First-principles data

tetragonal-phase (P4mm) PbTiO<sub>3</sub>(001) with SrO-terminated SrIrO<sub>3</sub>(001) top and bottom contacts shorted together (17 cation planes thick, ending in TiO2, cubic perovskite SrIrO3 strained to fit the film, abrupt single-domain model, planes counted from the interface that the polarization points away from) was studied in r²SCAN+rVV10 (remark: not checked against measurements), where its DOS at the Fermi level in cation layer 7 equals 1.5e-07 per eV per cation, its DOS at the Fermi level in cation layer 8 equals 3e-08 per eV per cation, its DOS at the Fermi level in cation layer 9 equals 6.8e-08 per eV per cation, its DOS at the Fermi level in cation layer 10 equals 1.6e-07 per eV per cation, its DOS at the Fermi level in cation layer 11 equals 7.3e-07 per eV per cation and its DOS at the Fermi level in cation layer 12 equals 1.5e-06 per eV per cation. Within r²SCAN+rVV10, a zero-bias MIM junction of FE Hf<sub>0.5</sub>Zr<sub>0.5</sub>O<sub>2</sub>(001) (Pca2_1) with Ir(111) on both sides (t<sub>FE</sub> = 8 cation layers, ordered cations, fcc-Ir strained to the FE lattice, abrupt monodomain model, P vs. cubic fluorite, layer 1 at the interface P points away from) (remark: not checked against measurements; the electrode is strained by up to 6.7%) is found to have a DOS at the Fermi level in cation layer 7 of 0.0045 per eV per cation and a DOS at the Fermi level in cation layer 8 of 0.064 per eV per cation. Within r²SCAN+rVV10, a short-circuited metal-ferroelectric-metal capacitor with (001)-oriented Pca21 Hf<sub>0.5</sub>Zr<sub>0.5</sub>O<sub>2</sub> and TaN(110) electrodes (8 cation planes thick, ordered alloy, rock-salt TaN strained to fit the film, abrupt single-domain model, polarization counted from cubic fluorite, planes counted from the interface that the polarization points away from) (remark: not checked against measurements) is found to have a DOS at the Fermi level in cation layer 7 of 0.017 per eV per cation and a DOS at the Fermi level in cation layer 8 of 0.10 per eV per cation. a short-circuited RhAl(110)/wurtzite AlN(0001)/RhAl(110) capacitor (8 cation monolayers, CsCl-structured RhAl epitaxially strained to the film, atomically sharp interfaces, single domain, layers counted from the interface P points away from) was studied in r²SCAN+rVV10 (remark: not checked against measurements; the electrode is strained by up to 6.4%), where its DOS at the Fermi level in cation layer 7 equals 0.0044 per eV per cation and its DOS at the Fermi level in cation layer 8 equals 0.016 per eV per cation. a shorted capacitor of wurtzite AlN (0001) between V(110) electrodes (8 cation planes thick, bcc V strained to fit the film, abrupt single-domain model, planes counted from the interface that the polarization points away from) was studied in r²SCAN+rVV10 (remark: not checked against measurements), where its DOS at the Fermi level in cation layer 7 equals 0.0033 per eV per cation and its DOS at the Fermi level in cation layer 8 equals 0.017 per eV per cation. a shorted capacitor of polar (Pca21) Hf0.5Zr0.5O2 (001) on W(110) and under Mo(110) (8 cation planes thick, ordered alloy, bcc W and bcc Mo strained to fit the film, abrupt single-domain model, polarization counted from cubic fluorite, polarized away from the top interface, planes counted from the interface that the polarization points away from) was studied in r²SCAN+rVV10 (remark: not checked against measurements), where its DOS at the Fermi level in cation layer 7 equals 0.0080 per eV per cation and its DOS at the Fermi level in cation layer 8 equals 0.19 per eV per cation. Within r²SCAN+rVV10, a wurtzite AlN(0001) capacitor with short-circuited Mo(110) electrodes (8 cation planes thick, bcc Mo strained to fit the film, abrupt single-domain model, planes counted from the interface that the polarization points away from) (remark: not checked against measurements) is found to have a DOS at the Fermi level in cation layer 7 of 0.0041 per eV per cation and a DOS at the Fermi level in cation layer 8 of 0.024 per eV per cation. Within r²SCAN+rVV10, a shorted capacitor of polar (Pca21) Hf0.5Zr0.5O2 (001) between Rh(110) electrodes (8 cation planes thick, ordered alloy, fcc Rh strained to fit the film, abrupt single-domain model, polarization counted from cubic fluorite, polarized from bottom to top, with one O moved from the film's outermost layer into the electrode at the bottom interface, one per 79 Å², neutral cell, planes counted from the interface that the polarization points away from) (remark: not checked against measurements; the moved atom left the layer that it was put in) is found to have a DOS at the Fermi level in cation layer 7 of 0.0055 per eV per cation and a DOS at the Fermi level in cation layer 8 of 0.094 per eV per cation. Within r²SCAN+rVV10, a capacitor at V = 0 (film: wurtzite GaN (0001), both electrodes: NiSi<sub>2</sub> (111) with Si termination) (8 cation planes thick, fluorite-type NiSi2 strained to fit the film, abrupt single-domain model, planes counted from the interface that the polarization points away from) (remark: not checked against measurements) is found to have a DOS at the Fermi level in cation layer 7 of 0.0068 per eV per cation and a DOS at the Fermi level in cation layer 8 of 0.043 per eV per cation. Within r²SCAN+rVV10, a polar orthorhombic Hf<sub>0.5</sub>Zr<sub>0.5</sub>O<sub>2</sub>(001) thin film (space group Pca2_1) with cobalt-terminated CoSi<sub>2</sub>(001) top and bottom electrodes shorted together (8 cation planes thick, ordered alloy, fluorite-type CoSi2 strained to fit the film, abrupt single-domain model, polarization counted from cubic fluorite, polarized from bottom to top, with one O moved from the film's outermost layer into the electrode at the bottom interface, one per 53 Å², neutral cell, planes counted from the interface that the polarization points away from) (remark: not checked against measurements; the electrode is strained by up to 5.1%) is found to have a DOS at the Fermi level in cation layer 7 of 0.0082 per eV per cation and a DOS at the Fermi level in cation layer 8 of 0.14 per eV per cation. Within r²SCAN+rVV10, a short-circuited V(001)/BaTiO<sub>3</sub>(001)/V(001) capacitor with a tetragonal P4mm film (17 cation planes thick, ending in BaO, bcc V strained to fit the film, abrupt single-domain model, polarity named as it started, planes counted from the interface that the polarization points away from) (remark: not checked against measurements; the electrode is strained by up to 5.9%; the film lost most of its polarization as it relaxed) is found to have a DOS at the Fermi level in cation layer 7 of 0.010 per eV per cation, a DOS at the Fermi level in cation layer 8 of 0.94 per eV per cation, a DOS at the Fermi level in cation layer 9 of 0.014 per eV per cation, a DOS at the Fermi level in cation layer 10 of 1.2 per eV per cation, a DOS at the Fermi level in cation layer 11 of 0.015 per eV per cation and a DOS at the Fermi level in cation layer 12 of 0.98 per eV per cation. Within r²SCAN+rVV10, a shorted capacitor of polar (Pca21) HfO2 (001) between Si-ended CoSi2(001) electrodes (8 cation planes thick, fluorite-type CoSi2 strained to fit the film, abrupt single-domain model, polarization counted from cubic fluorite, planes counted from the interface that the polarization points away from) (remark: not checked against measurements; the electrode is strained by up to 5.6%) is found to have a DOS at the Fermi level in cation layer 7 of 0.0056 per eV per cation and a DOS at the Fermi level in cation layer 8 of 0.16 per eV per cation. a shorted capacitor of wurtzite Al0.67Sc0.33N (0001) between Ti-ended TiN(111) electrodes (8 cation planes thick, ordered alloy with zigzag chains of the rarer cation, rock-salt TiN strained to fit the film, abrupt single-domain model, with 2/3 N added for each outermost cation at its top interface, polarized away from the top interface, planes counted from the interface that the polarization points away from) was studied in r²SCAN+rVV10 (remark: not checked against measurements; the electrode is strained by up to 5.6%; an electrode reconstructed), where its DOS at the Fermi level in cation layer 7 equals 0.011 per eV per cation and its DOS at the Fermi level in cation layer 8 equals 0.042 per eV per cation. Within r²SCAN+rVV10, a capacitor at V = 0 (film: wurtzite Al<sub>0.67</sub>Sc<sub>0.33</sub>N (0001), both electrodes: HfN (111) with Hf termination) (8 cation monolayers, alloy ordered with zigzag chains of the minor cation, misfit taken up by straining the rocksalt HfN, atomically abrupt interfaces, no domain walls, numbering starts at the interface with negative polarization charge) (remark: not checked against measurements) is found to have a DOS at the Fermi level in cation layer 7 of 0.0054 per eV per cation and a DOS at the Fermi level in cation layer 8 of 0.018 per eV per cation. FE PbTiO<sub>3</sub> (tetragonal, P4mm, (001) orientation) between the Rh-terminated faces of two RhAl(001) electrodes shorted together (ferroelectric thickness 17 cation layers, PbO terminal planes, CsCl-structure RhAl contacts strained to match the film, ideally abrupt interfaces, one domain, first layer next to the electrode that P points away from) was studied in r²SCAN+rVV10 (remark: not checked against measurements; the electrode is strained by up to 7.8%), where its DOS at the Fermi level in cation layer 7 equals 1.3e-05 per eV per cation, its DOS at the Fermi level in cation layer 8 equals 4.2e-06 per eV per cation, its DOS at the Fermi level in cation layer 9 equals 2.7e-06 per eV per cation, its DOS at the Fermi level in cation layer 10 equals 2.9e-06 per eV per cation, its DOS at the Fermi level in cation layer 11 equals 2e-05 per eV per cation and its DOS at the Fermi level in cation layer 12 equals 7.1e-05 per eV per cation. Within r²SCAN+rVV10, a shorted capacitor of polar (Pca21) Hf0.5Zr0.5O2 (001) between Ti-ended TiN(111) electrodes (8 cation planes thick, ordered alloy, rock-salt TiN strained to fit the film, abrupt single-domain model, polarization counted from cubic fluorite, with Ti in place of all the outermost cations at its top interface, polarized toward the top interface, planes counted from the interface that the polarization points away from) (remark: not checked against measurements; the film became distorted at an interface) is found to have a DOS at the Fermi level in cation layer 7 of 0.14 per eV per cation and a DOS at the Fermi level in cation layer 8 of 0.96 per eV per cation. Within r²SCAN+rVV10, a short-circuited MoSi<sub>2</sub>(110)/wurtzite AlN(0001)/MoSi<sub>2</sub>(110) capacitor (8 cation planes thick, tetragonal MoSi2 strained to fit the film, abrupt single-domain model, polarized from bottom to top, with one N moved from the film's outermost layer into the electrode at the bottom interface, one per 75 Å², neutral cell, planes counted from the interface that the polarization points away from) (remark: not checked against measurements; an electrode reconstructed) is found to have a DOS at the Fermi level in cation layer 7 of 0.0066 per eV per cation and a DOS at the Fermi level in cation layer 8 of 0.021 per eV per cation. Within r²SCAN+rVV10, a shorted capacitor of polar (Pca21) Hf0.5Zr0.5O2 (001) between Mo(110) electrodes (8 cation planes thick, ordered alloy, bcc Mo strained to fit the film, abrupt single-domain model, polarization counted from cubic fluorite, polarized from bottom to top, with one O vacancy between cation planes 4 and 5 from the bottom, on a site that is fourfold in the bulk, one per 79 Å², neutral cell, planes counted from the interface that the polarization points away from) (remark: not checked against measurements) is found to have a DOS at the Fermi level in cation layer 7 of 0.0086 per eV per cation and a DOS at the Fermi level in cation layer 8 of 0.17 per eV per cation. a shorted capacitor of wurtzite AlN (0001) between Nb-ended NbN(111) electrodes (8 cation planes thick, rock-salt NbN strained to fit the film, abrupt single-domain model, planes counted from the interface that the polarization points away from) was studied in r²SCAN+rVV10 (remark: not checked against measurements; an electrode reconstructed), where its DOS at the Fermi level in cation layer 7 equals 0.0043 per eV per cation and its DOS at the Fermi level in cation layer 8 equals 0.0097 per eV per cation. a wurtzite GaN(0001) capacitor with short-circuited Pt(111) electrodes (8-cation-layer monodomain film, abrupt interfaces, face-centered cubic platinum strained to match, polarization pointing from the first layer to the last) was studied in r²SCAN+rVV10 (remark: not checked against measurements), where its DOS at the Fermi level in cation layer 7 equals 0.013 per eV per cation and its DOS at the Fermi level in cation layer 8 equals 0.029 per eV per cation. Within r²SCAN+rVV10, a zero-bias MIM junction of FE Hf<sub>0.5</sub>Zr<sub>0.5</sub>O<sub>2</sub>(001) (Pca2_1) with W(110) on both sides (8 cation planes thick, ordered alloy, bcc W strained to fit the film, abrupt single-domain model, polarization counted from cubic fluorite, polarized from bottom to top, with one O moved from the film's outermost layer into the electrode at the bottom interface, one per 79 Å², neutral cell, planes counted from the interface that the polarization points away from) (remark: not checked against measurements; the moved atom left the layer that it was put in) is found to have a DOS at the Fermi level in cation layer 7 of 0.0080 per eV per cation and a DOS at the Fermi level in cation layer 8 of 0.21 per eV per cation. Within r²SCAN+rVV10, a zero-bias MIM junction of FE ZrO<sub>2</sub>(001) (Pca2_1) with Nb(110) on both sides (8 cation planes thick, bcc Nb strained to fit the film, abrupt single-domain model, polarization counted from cubic fluorite, planes counted from the interface that the polarization points away from) (remark: not checked against measurements) is found to have a DOS at the Fermi level in cation layer 7 of 0.036 per eV per cation and a DOS at the Fermi level in cation layer 8 of 0.25 per eV per cation. a short-circuited Pt(001)/PbTiO<sub>3</sub>(001)/Pt(001) capacitor with a tetragonal P4mm film (9 cation planes thick, ending in PbO, fcc Pt strained to fit the film, abrupt single-domain model, planes counted from the interface that the polarization points away from) was studied in r²SCAN+rVV10 (remark: not checked against measurements), where its DOS at the Fermi level in cation layer 7 equals 0.0016 per eV per cation, its DOS at the Fermi level in cation layer 8 equals 0.010 per eV per cation and its DOS at the Fermi level in cation layer 9 equals 0.068 per eV per cation. Within r²SCAN+rVV10, a short-circuited Ir(001)/PbTiO<sub>3</sub>(001)/Ir(001) capacitor with a tetragonal P4mm film (17 cation planes thick, ending in PbO, fcc Ir strained to fit the film, abrupt single-domain model, planes counted from the interface that the polarization points away from) (remark: not checked against measurements) is found to have a DOS at the Fermi level in cation layer 7 of 6.8e-06 per eV per cation, a DOS at the Fermi level in cation layer 8 of 1.3e-06 per eV per cation, a DOS at the Fermi level in cation layer 9 of 9.7e-07 per eV per cation, a DOS at the Fermi level in cation layer 10 of 1.8e-06 per eV per cation, a DOS at the Fermi level in cation layer 11 of 5.4e-06 per eV per cation and a DOS at the Fermi level in cation layer 12 of 3.7e-05 per eV per cation. a shorted capacitor of wurtzite ZnO (0001) between Au(111) electrodes (8 cation planes thick, fcc Au strained to fit the film, abrupt single-domain model, planes counted from the interface that the polarization points away from) was studied in r²SCAN+rVV10 (remark: not checked against measurements; an electrode reconstructed), where its DOS at the Fermi level in cation layer 7 equals 0.0033 per eV per cation and its DOS at the Fermi level in cation layer 8 equals 0.025 per eV per cation. Within r²SCAN+rVV10, tetragonal-phase (P4mm) PbTiO<sub>3</sub>(001) with RuO<sub>2</sub>-terminated SrRuO<sub>3</sub>(001) top and bottom contacts shorted together (25 cation planes thick, ending in PbO, cubic perovskite SrRuO3 strained to fit the film, abrupt single-domain model, planes counted from the interface that the polarization points away from) (remark: not checked against measurements) is found to have a DOS at the Fermi level in cation layer 7 of 9.8e-07 per eV per cation, a DOS at the Fermi level in cation layer 8 of 7e-07 per eV per cation, a DOS at the Fermi level in cation layer 9 of 5.6e-08 per eV per cation, a DOS at the Fermi level in cation layer 10 of 4.7e-08 per eV per cation, a DOS at the Fermi level in cation layer 11 of 4.4e-09 per eV per cation and a DOS at the Fermi level in cation layer 12 of 1.4e-08 per eV per cation. Within r²SCAN+rVV10, the TaC/o-HfO<sub>2</sub>/TaC stack in short circuit ((001)-oriented Pca2_1 film, Ta-terminated (111) electrodes) (single-domain film with 8 cation layers, abrupt contacts to rock-salt TaC strained to the film's lattice, zero of polarization at cubic fluorite, first layer at the contact that the polarization points away from) (remark: not checked against measurements) is found to have a DOS at the Fermi level in cation layer 7 of 0.0093 per eV per cation and a DOS at the Fermi level in cation layer 8 of 0.21 per eV per cation. Within r²SCAN+rVV10, a wurtzite Al<sub>0.67</sub>Sc<sub>0.33</sub>N(0001) capacitor with short-circuited Al(111) electrodes (8 cation planes thick, ordered alloy with zigzag chains of the rarer cation, fcc Al strained to fit the film, abrupt single-domain model, with 1 N added for each outermost cation at its top interface, polarized toward the top interface, planes counted from the interface that the polarization points away from) (remark: not checked against measurements; an electrode reconstructed) is found to have a DOS at the Fermi level in cation layer 7 of 0.0011 per eV per cation and a DOS at the Fermi level in cation layer 8 of 0.0050 per eV per cation. a short-circuited Al(001)/KNbO<sub>3</sub>(001)/Al(001) capacitor with a tetragonal P4mm film (16 cation planes thick, ending in NbO2 below and KO above, fcc Al strained to fit the film, abrupt single-domain model, polarized away from the top interface, planes counted from the interface that the polarization points away from) was studied in r²SCAN+rVV10 (remark: not checked against measurements; an electrode reconstructed), where its DOS at the Fermi level in cation layer 7 equals 0.00063 per eV per cation, its DOS at the Fermi level in cation layer 8 equals 0.061 per eV per cation, its DOS at the Fermi level in cation layer 9 equals 0.0015 per eV per cation, its DOS at the Fermi level in cation layer 10 equals 0.14 per eV per cation, its DOS at the Fermi level in cation layer 11 equals 0.0030 per eV per cation and its DOS at the Fermi level in cation layer 12 equals 0.28 per eV per cation. wurtzite Al<sub>0.75</sub>Sc<sub>0.25</sub>N(0001) sandwiched between short-circuited B-terminated TiB<sub>2</sub>(0001) electrodes (8 cation planes thick, ordered alloy with zigzag chains of the rarer cation, AlB2-type TiB2 strained to fit the film, abrupt single-domain model, planes counted from the interface that the polarization points away from) was studied in r²SCAN+rVV10 (remark: not checked against measurements; the electrode is strained by up to 6.8%), where its DOS at the Fermi level in cation layer 7 equals 0.0017 per eV per cation and its DOS at the Fermi level in cation layer 8 equals 0.014 per eV per cation. a shorted capacitor of tetragonal (P4mm) BaTiO3 (001) between Ru-ended RuAl(001) electrodes (17 cation planes thick, ending in BaO, CsCl-type RuAl strained to fit the film, abrupt single-domain model, planes counted from the interface that the polarization points away from) was studied in r²SCAN+rVV10 (remark: not checked against measurements; the electrode is strained by up to 5.9%), where its DOS at the Fermi level in cation layer 7 equals 0.00036 per eV per cation, its DOS at the Fermi level in cation layer 8 equals 0.035 per eV per cation, its DOS at the Fermi level in cation layer 9 equals 0.00061 per eV per cation, its DOS at the Fermi level in cation layer 10 equals 0.059 per eV per cation, its DOS at the Fermi level in cation layer 11 equals 0.0010 per eV per cation and its DOS at the Fermi level in cation layer 12 equals 0.099 per eV per cation. a wurtzite AlN(0001) capacitor with short-circuited W(110) electrodes (8 cation planes thick, bcc W strained to fit the film, abrupt single-domain model, planes counted from the interface that the polarization points away from) was studied in r²SCAN+rVV10 (remark: not checked against measurements), where its DOS at the Fermi level in cation layer 7 equals 0.0038 per eV per cation and its DOS at the Fermi level in cation layer 8 equals 0.021 per eV per cation.